Compound; Case; Method; Remark; Segregation energy relative to a substitutional site in bulk Ir (negative = favorable segregation) [eV]
tantalum at the Σ9 (114)[1-10] symmetric tilt grain boundary in fcc iridium; Ir substitutional site, 1.8 Å off the boundary plane, 1 solute/1.25 nm²; r2SCAN meta-GGA; this method missed its lab check; -0.21